| Crystal | Space group | System | Theory | Remark | Result | measured |
|---|---|---|---|---|---|---|
| tetragonal TaRb2FrTe4 | #121 | I222 site ordering | sX-LDA | - | calculated E_gap 1.67 eV | - |
| MgSiO3 post-perovskite | Cmcm | - | EV93 | doubtful | mh* (harmonic average over directions) 1.149 m₀ | - |
| NaLi3Au4Br8 | R-3m | +2.4% biaxial strain in the (0001) plane, other dimensions held | HSE06 | - | calculated E_gap 4.02 eV | - |
| rhombohedral HgS (mercury(II) sulfide) | #160 | in the CdS lattice | Stillinger-Weber (force field) | - | c44 21.93 GPa; Voigt-Reuss-Hill Poisson ratio ν_VRH 0.347; longitudinal sound speed in the polycrystalline material 3.650 km s⁻¹; transverse sound velocity vt of the polycrystalline aggregate 1.767 km s⁻¹; Debye temperature from elastic constants 202.6 K | unstrained HgS (cinnabar, P3121): longitudinal speed of sound 2.4 km/s, transverse speed of sound 1.27 km/s; unstrained HgS (phase not stated): Debye temperature 152 K (calorimetric, extrapolated to 0 K) |
| cubic NiPt7 | #225 | uniaxial [111] strain of -2% | MACE-MPA-0 (machine-learned potential) | - | volume 15.1 Å^3/atom | - |
| rhombohedral LiSr2O2I | #166 | - | r²SCAN | - | formation energy per atom -2.43 eV per atom | - |
| H2V2O5 | C2/m | -1.2% biaxial strain in the (001) plane | PET-OMat-S (machine-learned potential) | - | ΔE vs. the undeformed cell 2.553 meV atom⁻¹; mean in-plane stress σ∥ (positive = tensile) -3.454 GPa | - |
| trigonal Sn4TeS7 | #156 | (0001) in-plane biaxial strain of +3%, no out-of-plane cell relaxation | HISS | - | calculated E_gap 1.83 eV | - |
| trigonal LaBaP2O8 | #164 | - | GAM | - | calculated E_gap 0.00 eV | - |
| rhombohedral Sr2PI | #166 | - | PBEsol | - | c13 19.10 GPa; c33 47.60 GPa; c44 19.30 GPa; Voigt-Reuss-Hill Poisson ratio ν_VRH 0.245; longitudinal sound speed in the polycrystalline material 3.731 km s⁻¹; transverse sound velocity vt of the polycrystalline aggregate 2.169 km s⁻¹ | - |
| monoclinic NbInS3 | #11 | - | rev-vdW-DF2 | - | reflectance at 589 nm 43.02 %; refractive index n (λ = 589 nm) 3.921; k (589 nm) 1.818; refractive index n (λ = 193 nm) 1.271; k (193 nm) 2.305 | - |
| tetragonal InAuMg2S4 | #121 | (001) in-plane biaxial strain of +2% | r²SCAN | - | ΔE vs. the undeformed cell 2.946 meV atom⁻¹; mean in-plane stress σ∥ (positive = tensile) 1.018 GPa | - |